compound	space group	system	theory	calculated smallest direct gap [eV]
orthorhombic Ge2Si3	Imma	-1% biaxial strain in the (010) plane	HSE06	0.852
triclinic C6H16Al2Cl4N2	P-1	at 1.5 GPa	DSH	9.444